Relaxed structures from a DFT study of F on C's site at the Si core of the Frank partial of vacancy type in SiC (P63mc)

They can include metastable forms and reference structures, such as a clean host or a free molecule. Learned potentials proposed many of the starting structures, and made any amorphous part.

The defect in the dipole's cell (C359FSi360, charge +1), relaxed in r2SCAN:
720
Lattice="15.9459 -19.0004 0.0069 16.0182 19.0004 0.1043 0 0 12.3107" pbc="T T T"
Si 19.474 -8.435 0.049
C 21.253 -8.998 0.052
C 14.198 -6.486 0.05
C 19.483 -6.547 0.073
Si 15.984 -5.929 0.069
Si 21.237 -5.868 0.075
C 16.034 -4.059 0.106
C 21.255 -3.999 0.095
C 10.713 -3.705 0.068
Si 17.796 -3.438 0.111
Si 12.552 -3.335 0.105
C 8.99 2.862 0.121
Si 21.236 4.003 0.145
C 10.689 5.599 0.118
Si 7.119 5.742 0.067
C 16.01 5.926 0.124
C 21.27 5.86 0.105
Si 12.457 6.366 0.12
Si 17.768 6.57 0.115
C 7.126 7.65 0.066
C 12.469 8.244 0.098
C 17.77 8.461 0.091
Si 10.66 8.669 0.088
Si 15.994 9.069 0.092
C 10.663 10.55 0.067
C 17.875 -1.565 0.151
C 12.695 -1.511 0.188
Si 10.984 -0.871 0.237
Si 16.133 -0.936 0.162
Si 21.352 -0.912 0.152
C 16.125 0.929 0.194
Si 14.389 1.548 0.209
Si 19.524 1.554 0.227
C 14.293 3.407 0.164
C 19.486 3.424 0.157
Si 10.735 3.741 0.156
Si 16.029 4.054 0.154
C 11.046 0.917 0.296
C 21.259 0.918 0.312
Si 9.226 1.022 0.4
Si 6.363 0.232 1.224
C 4.501 -0.356 1.347
C 8.001 -3.314 1.407
C 2.634 -2.903 1.447
Si 4.464 -2.305 1.419
Si 0.839 0.322 1.441
C 25.18 0.494 1.361
C 16.791 -16.753 1.47
C 18.62 -14.199 1.52
C 13.228 -14.034 1.496
Si 15.033 -13.483 1.512
Si 20.409 -13.518 1.549
C 15.04 -11.568 1.542
C 9.728 -11.085 1.516
Si 13.286 -10.815 1.535
C 7.946 -8.378 1.5
Si 11.516 -8.14 1.537
C 6.167 -5.669 1.476
Si 7.973 -5.218 1.462
Si 24.22 -1.112 1.541
C 6.352 2.285 1.48
Si 2.675 2.881 1.47
C 20.402 -11.589 1.575
Si 18.609 -10.995 1.562
C 18.599 -9.096 1.582
C 13.267 -8.926 1.554
C 23.924 -8.756 1.603
Si 16.831 -8.456 1.577
Si 22.118 -8.31 1.597
C 16.846 -6.567 1.604
C 22.119 -6.439 1.611
C 11.522 -6.26 1.556
Si 18.611 -5.938 1.615
Si 13.342 -5.829 1.592
Si 23.865 -5.718 1.601
C 18.648 -4.064 1.644
C 13.401 -3.981 1.639
C 23.846 -3.892 1.597
Si 20.396 -3.406 1.643
Si 9.82 -3.009 1.61
Si 25.502 -2.989 1.589
C 29.158 -3.021 1.605
C 30.97 -0.323 1.578
Si 27.016 0.698 1.612
C 27.341 2.569 1.558
Si 29.192 3.037 1.574
Si 8.041 3.305 1.634
Si 23.861 3.82 1.575
C 8.029 5.214 1.62
C 23.925 5.661 1.585
Si 25.744 6.025 1.599
Si 9.777 6.09 1.648
Si 20.409 6.516 1.642
C 9.796 7.974 1.63
Si 7.981 8.366 1.608
C 15.126 8.415 1.636
C 20.417 8.396 1.62
Si 23.991 8.736 1.606
Si 13.331 8.927 1.633
Si 18.654 9.077 1.625
C 13.324 10.825 1.612
C 18.644 10.975 1.607
Si 11.514 11.275 1.607
Si 22.203 11.422 1.601
Si 16.861 11.625 1.606
C 11.504 13.188 1.595
C 16.846 13.549 1.587
Si 13.241 14.024 1.601
Si 18.644 14.171 1.578
Si 15.002 16.727 1.568
Si 15.185 -3.418 1.651
C 15.281 -1.554 1.699
C 20.49 -1.544 1.685
Si 13.553 -0.916 1.725
Si 18.728 -0.938 1.695
Si 16.951 1.561 1.734
C 11.68 3.318 1.707
C 16.892 3.437 1.697
C 22.08 3.37 1.688
Si 13.41 3.985 1.698
Si 18.634 4.058 1.691
C 13.372 5.836 1.664
C 18.638 5.933 1.658
Si 15.125 6.53 1.659
C 9.953 -1.179 1.805
C 13.57 0.925 1.758
C 18.687 0.927 1.755
Si 11.83 1.504 1.81
Si 22.131 1.528 1.891
C 8.768 -0.069 2.047
C 7.287 -0.558 2.614
Si 7.185 -2.507 2.901
Si 3.584 0.306 2.924
Si 24.408 1.298 2.865
C 14.038 -16.689 2.997
Si 15.88 -16.093 3.012
C 15.912 -14.171 3.045
Si 12.38 -13.286 3.043
Si 8.848 -7.84 3.039
C 8.835 -5.943 3.018
Si 5.316 -4.944 3.008
C 5.35 -3.001 2.969
C 1.745 -0.327 2.968
C 28.047 -0.247 2.963
C 3.591 2.238 3.001
Si 5.409 2.908 3.028
Si 17.715 -13.554 3.062
C 17.717 -11.636 3.093
C 12.382 -11.377 3.069
Si 15.943 -10.967 3.087
Si 21.265 -10.887 3.123
Si 10.636 -10.557 3.058
C 15.936 -9.073 3.109
C 21.253 -8.998 3.131
C 10.602 -8.67 3.069
Si 14.18 -8.362 3.101
Si 19.474 -8.436 3.127
Si 24.798 -8.05 3.142
C 14.198 -6.486 3.128
C 24.801 -6.176 3.138
Si 15.984 -5.929 3.147
Si 10.664 -5.567 3.095
Si 26.524 -5.288 3.135
C 10.713 -3.705 3.146
C 26.495 -3.351 3.124
Si 22.99 -3.321 3.136
Si 28.16 -2.372 3.085
C 23.153 -1.42 3.109
Si 29.977 0.364 3.059
C 24.684 3.111 3.092
Si 26.52 3.367 3.122
C 5.384 4.87 3.081
C 26.594 5.269 3.134
Si 7.118 5.743 3.146
Si 23.066 6.344 3.137
C 7.126 7.65 3.144
C 23.074 8.215 3.144
C 10.663 10.552 3.146
C 21.305 10.852 3.143
C 15.98 10.971 3.15
Si 19.54 11.588 3.142
C 14.162 13.461 3.141
C 19.532 13.507 3.121
Si 15.939 14.173 3.127
C 15.917 16.106 3.108
Si 17.742 16.747 3.092
C 19.483 -6.547 3.15
Si 21.236 -5.869 3.153
C 16.034 -4.059 3.184
C 21.254 -4 3.173
Si 17.796 -3.438 3.189
Si 12.552 -3.335 3.183
C 17.875 -1.565 3.23
Si 16.133 -0.936 3.241
Si 21.352 -0.914 3.23
C 8.99 2.861 3.199
C 14.293 3.407 3.242
C 19.485 3.424 3.234
Si 10.735 3.741 3.234
Si 21.236 4.001 3.224
Si 16.029 4.054 3.232
C 10.688 5.599 3.196
C 16.009 5.927 3.202
C 21.27 5.859 3.182
Si 12.457 6.367 3.199
Si 17.767 6.57 3.193
C 12.468 8.245 3.177
C 17.77 8.461 3.169
Si 10.659 8.67 3.167
Si 21.318 8.964 3.155
Si 15.993 9.069 3.17
Si 14.182 11.528 3.152
C 12.695 -1.511 3.266
Si 10.984 -0.871 3.315
C 16.124 0.929 3.274
Si 14.388 1.548 3.288
Si 19.522 1.553 3.304
C 11.046 0.917 3.374
C 21.255 0.916 3.386
Si 9.227 1.022 3.478
Si 6.363 0.232 4.304
C 4.502 -0.357 4.428
C 25.248 0.466 4.416
C 16.781 -16.753 4.545
Si 7.973 -5.218 4.539
C 8.002 -3.314 4.484
C 2.634 -2.903 4.527
Si 4.464 -2.305 4.499
Si 0.795 0.324 4.503
Si 27.171 0.551 4.547
Si 2.667 2.878 4.546
C 18.617 -14.201 4.597
C 13.229 -14.034 4.575
Si 15.031 -13.484 4.589
Si 20.407 -13.519 4.626
C 15.041 -11.568 4.619
C 9.728 -11.085 4.594
Si 18.608 -10.996 4.64
Si 13.286 -10.816 4.613
C 13.267 -8.927 4.632
C 7.946 -8.377 4.577
Si 11.516 -8.139 4.615
C 11.522 -6.26 4.634
C 6.168 -5.67 4.554
C 29.108 -2.933 4.643
Si 24.227 -1.108 4.615
C 30.884 -0.306 4.613
C 6.351 2.284 4.559
C 27.357 2.535 4.628
Si 29.186 3.034 4.649
Si 14.974 16.752 4.633
C 20.401 -11.59 4.652
C 18.599 -9.097 4.659
C 23.925 -8.752 4.68
Si 16.831 -8.456 4.655
Si 22.119 -8.309 4.674
C 16.846 -6.568 4.682
C 22.12 -6.439 4.689
Si 18.611 -5.938 4.693
Si 13.342 -5.829 4.669
Si 23.867 -5.716 4.679
C 18.649 -4.064 4.722
C 13.401 -3.981 4.717
C 23.848 -3.893 4.674
Si 15.185 -3.418 4.729
Si 20.397 -3.406 4.721
Si 9.821 -3.009 4.688
Si 25.501 -2.982 4.669
Si 8.04 3.305 4.712
Si 23.862 3.82 4.652
C 8.029 5.214 4.697
C 23.925 5.662 4.663
C 13.372 5.836 4.742
C 18.637 5.933 4.736
Si 25.745 6.023 4.677
Si 9.777 6.09 4.726
Si 15.124 6.531 4.737
Si 20.408 6.517 4.719
C 9.796 7.974 4.708
Si 7.981 8.368 4.685
C 15.123 8.417 4.713
C 20.416 8.397 4.698
Si 23.991 8.737 4.684
Si 13.328 8.929 4.712
Si 18.654 9.078 4.703
C 13.319 10.829 4.69
C 18.644 10.976 4.685
Si 11.512 11.286 4.682
Si 22.203 11.422 4.679
Si 16.861 11.627 4.685
C 11.498 13.205 4.669
C 16.847 13.55 4.667
Si 13.22 14.072 4.661
Si 18.644 14.172 4.657
C 15.28 -1.554 4.778
C 20.491 -1.544 4.763
Si 13.553 -0.916 4.804
Si 18.73 -0.938 4.774
C 13.57 0.925 4.837
C 18.69 0.927 4.833
Si 16.953 1.561 4.813
C 11.68 3.318 4.785
C 16.892 3.437 4.774
C 22.082 3.368 4.764
Si 13.41 3.985 4.776
Si 18.634 4.058 4.768
C 9.954 -1.179 4.883
Si 11.83 1.504 4.888
Si 22.153 1.523 4.951
C 8.769 -0.069 5.125
C 7.288 -0.558 5.691
Si 24.466 1.284 5.897
C 5.351 -3.002 6.046
Si 7.186 -2.508 5.979
C 1.715 -0.326 6.034
Si 3.57 0.306 5.996
C 14.035 -16.689 6.079
Si 15.874 -16.095 6.09
C 15.911 -14.172 6.124
Si 17.713 -13.555 6.14
Si 12.378 -13.288 6.119
C 12.381 -11.378 6.147
Si 10.636 -10.555 6.135
C 10.602 -8.668 6.147
Si 8.848 -7.84 6.116
C 8.836 -5.943 6.096
Si 5.317 -4.945 6.085
C 28.054 -0.265 6.111
C 3.586 2.237 6.077
Si 5.407 2.907 6.105
C 17.716 -11.637 6.171
Si 15.943 -10.967 6.164
Si 21.264 -10.887 6.2
C 15.936 -9.073 6.186
C 21.253 -8.998 6.208
Si 14.18 -8.362 6.178
Si 19.474 -8.436 6.205
Si 24.799 -8.048 6.219
C 14.198 -6.486 6.206
C 19.483 -6.547 6.228
C 24.802 -6.175 6.216
Si 15.984 -5.929 6.224
Si 21.237 -5.868 6.231
Si 10.664 -5.567 6.172
Si 26.522 -5.279 6.214
C 10.713 -3.705 6.223
Si 22.993 -3.321 6.213
C 26.495 -3.344 6.207
Si 28.155 -2.344 6.18
C 23.157 -1.422 6.186
Si 29.961 0.36 6.152
C 24.686 3.103 6.163
Si 26.53 3.343 6.178
C 5.382 4.869 6.158
C 26.594 5.26 6.207
Si 7.118 5.743 6.223
Si 23.064 6.347 6.211
C 7.126 7.65 6.221
C 23.073 8.217 6.22
C 17.768 8.463 6.246
Si 10.659 8.672 6.244
Si 21.318 8.965 6.232
Si 15.99 9.073 6.247
C 10.663 10.556 6.222
C 21.305 10.853 6.22
C 15.975 10.977 6.226
Si 14.175 11.543 6.222
Si 19.54 11.588 6.219
C 14.148 13.491 6.204
C 19.533 13.507 6.198
Si 15.931 14.184 6.198
C 15.9 16.117 6.177
Si 17.73 16.749 6.164
C 16.034 -4.059 6.262
C 21.256 -4.001 6.251
Si 17.796 -3.438 6.267
Si 12.552 -3.335 6.26
C 17.875 -1.565 6.308
C 12.695 -1.511 6.344
Si 16.134 -0.936 6.319
Si 21.358 -0.914 6.306
C 8.99 2.861 6.276
C 14.293 3.407 6.32
C 19.486 3.424 6.31
Si 10.735 3.741 6.311
Si 21.235 4.002 6.297
Si 16.029 4.054 6.31
C 10.688 5.599 6.273
C 16.009 5.927 6.28
C 21.27 5.861 6.258
Si 12.457 6.367 6.276
Si 17.767 6.572 6.271
C 12.467 8.244 6.254
Si 10.984 -0.871 6.393
C 16.126 0.928 6.352
Si 14.389 1.548 6.366
Si 19.534 1.554 6.377
C 11.046 0.917 6.452
C 21.275 0.919 6.457
Si 9.227 1.022 6.555
Si 6.362 0.231 7.378
C 4.499 -0.357 7.498
C 25.241 0.471 7.49
C 16.78 -16.753 7.624
C 6.168 -5.67 7.632
Si 7.973 -5.218 7.617
C 8.002 -3.314 7.562
C 2.632 -2.903 7.598
Si 4.463 -2.305 7.572
Si 0.791 0.325 7.583
Si 27.163 0.555 7.617
C 6.351 2.284 7.635
Si 2.667 2.878 7.624
C 18.616 -14.201 7.675
C 13.229 -14.033 7.654
Si 15.031 -13.484 7.667
Si 20.407 -13.519 7.703
C 15.041 -11.568 7.697
C 20.401 -11.59 7.73
C 9.727 -11.082 7.669
Si 18.608 -10.996 7.717
Si 13.287 -10.815 7.69
C 18.599 -9.097 7.737
C 13.267 -8.926 7.709
Si 16.831 -8.456 7.732
C 7.946 -8.377 7.655
Si 11.516 -8.139 7.693
C 11.522 -6.26 7.712
Si 13.342 -5.829 7.747
C 29.105 -2.929 7.731
Si 24.227 -1.109 7.692
C 30.879 -0.305 7.702
C 27.354 2.539 7.706
Si 29.184 3.035 7.725
Si 23.859 3.825 7.718
C 23.924 5.666 7.735
Si 25.744 6.029 7.745
C 11.497 13.206 7.746
C 16.846 13.551 7.737
Si 13.218 14.075 7.74
Si 18.643 14.172 7.731
Si 14.971 16.753 7.715
C 23.925 -8.752 7.757
Si 22.119 -8.309 7.752
C 16.846 -6.567 7.76
C 22.12 -6.439 7.766
Si 18.612 -5.938 7.77
Si 23.867 -5.717 7.756
C 18.65 -4.064 7.799
C 13.401 -3.981 7.795
C 23.849 -3.894 7.753
Si 15.185 -3.418 7.806
Si 20.398 -3.405 7.798
Si 9.821 -3.009 7.766
Si 25.501 -2.982 7.75
C 20.494 -1.543 7.839
Si 8.04 3.304 7.788
C 22.078 3.375 7.839
Si 18.635 4.058 7.845
C 8.029 5.214 7.774
C 13.372 5.836 7.819
C 18.638 5.933 7.813
Si 9.776 6.09 7.803
Si 15.124 6.531 7.814
Si 20.408 6.517 7.796
C 9.796 7.974 7.785
Si 7.981 8.368 7.762
C 15.123 8.417 7.791
C 20.416 8.397 7.775
Si 23.991 8.738 7.76
Si 13.328 8.93 7.787
Si 18.654 9.078 7.78
C 13.319 10.829 7.762
C 18.643 10.976 7.762
Si 11.511 11.286 7.758
Si 22.203 11.422 7.757
Si 16.861 11.628 7.759
C 15.28 -1.554 7.855
Si 13.553 -0.916 7.881
Si 18.732 -0.938 7.85
C 13.57 0.925 7.914
C 18.699 0.928 7.909
Si 16.958 1.561 7.889
C 11.68 3.318 7.862
C 16.894 3.437 7.852
Si 13.41 3.985 7.853
C 9.953 -1.179 7.961
Si 11.83 1.504 7.965
Si 22.144 1.532 8.029
C 8.768 -0.069 8.203
C 7.285 -0.558 8.768
Si 24.417 1.312 8.932
C 5.349 -3.001 9.123
Si 7.185 -2.507 9.056
C 1.735 -0.327 9.102
Si 3.58 0.305 9.068
C 14.037 -16.687 9.16
Si 15.878 -16.093 9.168
C 15.912 -14.171 9.202
Si 17.714 -13.554 9.217
Si 12.38 -13.283 9.195
C 17.717 -11.637 9.249
C 12.383 -11.375 9.225
Si 15.943 -10.967 9.242
Si 10.636 -10.556 9.212
C 10.602 -8.669 9.225
Si 8.848 -7.84 9.194
C 8.835 -5.943 9.174
Si 5.316 -4.944 9.162
Si 29.964 0.367 9.247
C 3.59 2.237 9.153
Si 5.408 2.908 9.182
C 24.681 3.12 9.23
Si 26.517 3.386 9.228
C 5.383 4.87 9.235
C 15.911 16.109 9.248
Si 17.737 16.747 9.238
Si 21.265 -10.887 9.277
C 15.936 -9.073 9.264
C 21.253 -8.998 9.285
Si 14.18 -8.362 9.256
Si 19.474 -8.436 9.282
Si 24.798 -8.05 9.297
C 14.198 -6.486 9.283
C 19.483 -6.547 9.305
C 24.801 -6.176 9.296
Si 15.984 -5.929 9.302
Si 21.237 -5.869 9.308
Si 10.664 -5.567 9.25
Si 26.523 -5.286 9.293
C 16.034 -4.059 9.339
C 21.256 -4.001 9.329
C 10.713 -3.705 9.301
Si 17.796 -3.438 9.344
Si 12.552 -3.335 9.338
Si 22.992 -3.323 9.29
C 26.493 -3.35 9.291
Si 28.153 -2.363 9.279
C 23.155 -1.427 9.262
C 28.033 -0.24 9.259
C 26.593 5.281 9.278
Si 7.118 5.742 9.3
C 21.27 5.861 9.337
Si 23.066 6.346 9.288
Si 17.768 6.57 9.348
C 7.126 7.65 9.298
C 12.468 8.245 9.331
C 23.074 8.216 9.298
C 17.77 8.461 9.324
Si 10.659 8.67 9.32
Si 21.318 8.965 9.31
Si 15.993 9.07 9.324
C 10.663 10.552 9.298
C 21.305 10.853 9.298
C 15.979 10.972 9.302
Si 14.181 11.531 9.293
Si 19.54 11.588 9.296
C 14.159 13.466 9.268
C 19.531 13.507 9.275
Si 15.936 14.176 9.271
C 17.876 -1.565 9.384
C 12.695 -1.511 9.421
Si 16.134 -0.936 9.395
Si 21.358 -0.914 9.384
C 16.127 0.928 9.428
Si 14.39 1.548 9.442
C 8.99 2.861 9.353
C 14.294 3.407 9.397
C 19.487 3.424 9.389
Si 10.735 3.741 9.388
Si 21.236 4.003 9.375
Si 16.03 4.054 9.387
C 10.688 5.599 9.35
C 16.01 5.927 9.357
Si 12.457 6.367 9.353
Si 10.984 -0.871 9.47
C 11.046 0.917 9.529
C 21.279 0.919 9.541
Si 19.535 1.554 9.458
Si 9.226 1.022 9.633
Si 6.363 0.232 10.456
C 25.151 0.514 10.53
Si 26.994 0.732 10.526
C 8.001 -3.314 10.639
C 4.5 -0.356 10.577
Si 0.827 0.323 10.649
C 16.789 -16.753 10.7
C 13.229 -14.033 10.733
Si 15.033 -13.483 10.745
C 9.727 -11.083 10.748
C 7.945 -8.377 10.733
C 6.167 -5.669 10.709
Si 7.973 -5.218 10.695
C 2.633 -2.903 10.676
Si 4.463 -2.305 10.65
C 6.352 2.284 10.712
Si 2.674 2.88 10.701
C 18.619 -14.2 10.752
Si 20.409 -13.518 10.781
C 15.041 -11.568 10.775
C 20.401 -11.589 10.807
Si 18.609 -10.995 10.794
Si 13.287 -10.814 10.768
C 18.599 -9.096 10.814
C 13.267 -8.925 10.787
C 23.924 -8.756 10.834
Si 16.831 -8.456 10.81
Si 22.119 -8.31 10.829
Si 11.516 -8.139 10.77
C 16.846 -6.567 10.837
C 22.12 -6.439 10.844
C 11.522 -6.26 10.789
Si 18.612 -5.938 10.847
Si 13.342 -5.829 10.825
Si 23.867 -5.717 10.835
C 23.849 -3.89 10.833
Si 9.82 -3.009 10.843
Si 25.507 -2.986 10.834
C 29.146 -3.005 10.78
Si 24.22 -1.109 10.764
C 30.941 -0.319 10.753
C 27.334 2.587 10.757
Si 29.188 3.038 10.798
Si 23.86 3.822 10.798
C 23.925 5.663 10.815
Si 25.743 6.028 10.827
Si 7.981 8.366 10.839
Si 23.99 8.737 10.839
C 13.324 10.826 10.84
C 18.644 10.976 10.839
Si 11.514 11.275 10.834
Si 22.203 11.422 10.834
Si 16.861 11.625 10.837
C 11.502 13.189 10.821
C 16.846 13.549 10.816
Si 13.236 14.03 10.804
Si 18.643 14.171 10.809
Si 14.992 16.731 10.786
C 18.649 -4.064 10.876
C 13.401 -3.981 10.872
Si 15.185 -3.418 10.884
Si 20.397 -3.405 10.875
C 15.28 -1.554 10.932
C 20.492 -1.543 10.917
Si 18.73 -0.937 10.928
Si 8.041 3.305 10.866
C 11.68 3.318 10.94
C 16.893 3.437 10.929
C 22.08 3.372 10.92
Si 13.41 3.985 10.931
Si 18.635 4.058 10.924
C 8.029 5.214 10.852
C 13.372 5.836 10.897
C 18.639 5.932 10.891
Si 9.777 6.09 10.881
Si 15.125 6.53 10.892
Si 20.409 6.516 10.874
C 9.796 7.974 10.862
C 15.125 8.415 10.868
C 20.417 8.396 10.853
Si 13.331 8.927 10.865
Si 18.654 9.078 10.858
C 9.953 -1.179 11.038
Si 13.553 -0.916 10.958
C 13.57 0.925 10.991
C 18.694 0.928 10.985
Si 11.83 1.504 11.042
Si 16.955 1.561 10.966
Si 22.136 1.532 11.129
C 8.768 -0.069 11.28
C 7.286 -0.558 11.846
Si 7.185 -2.507 12.134
Si 24.407 1.309 12.062
C 14.053 -16.68 12.235
Si 15.895 -16.085 12.245
Si 5.316 -4.944 12.241
C 5.349 -3.001 12.201
C 1.736 -0.327 12.188
F 27.373 0.204 12.164
Si 3.582 0.306 12.15
C 3.591 2.238 12.232
C 15.918 -14.165 12.279
Si 17.719 -13.551 12.295
Si 12.38 -13.285 12.274
C 17.718 -11.634 12.326
C 12.382 -11.376 12.302
Si 15.944 -10.967 12.32
Si 10.636 -10.556 12.291
C 15.936 -9.073 12.342
C 10.601 -8.669 12.303
Si 14.18 -8.362 12.334
Si 8.848 -7.84 12.272
C 8.835 -5.943 12.251
Si 10.664 -5.567 12.328
C 23.154 -1.414 12.34
Si 30.195 0.376 12.333
Si 5.41 2.908 12.26
C 24.68 3.116 12.318
Si 26.51 3.374 12.328
C 5.384 4.87 12.313
C 15.914 16.106 12.332
Si 17.741 16.746 12.319
Si 21.265 -10.887 12.355
Si 24.796 -8.058 12.375
C 24.795 -6.189 12.373
Si 26.517 -5.324 12.371
C 26.49 -3.408 12.366
Si 22.99 -3.318 12.368
Si 28.226 -2.603 12.356
C 26.594 5.271 12.362
Si 23.066 6.344 12.369
C 23.074 8.215 12.376
Si 21.319 8.964 12.388
C 21.305 10.852 12.376
C 15.98 10.971 12.381
Si 14.182 11.527 12.377
Si 19.54 11.588 12.375
C 14.159 13.466 12.358
C 19.531 13.507 12.353
Si 15.938 14.172 12.353
